Calculated properties

* monoclinic Zr2HfN3 [C2/m], C2/m ordered phase, 44% dissimilar pairs: PET-OMAD-S (machine-learned potential) bulk modulus B 250 GPa
* cubic TiPbO3 [Pm-3m], at 20 gigapascals: DFT-PBE bulk modulus B 258 GPa [measured: TiPbO3 (tetragonal perovskite, P4mm) at ambient pressure: bulk modulus = 88 GPa (single crystal, Brillouin light scattering)]